monoclinic scandium tungsten oxide (Sc11W5O32) (P2); r2SCAN+U (remark: the magnetic order is undecided); maximum on-site magnetic moment: 0.45 μB; saturation magnetic polarisation Js: 0.02 T; FM stabilisation energy against the most favourable competing order: 0.0 meV per magnetic atom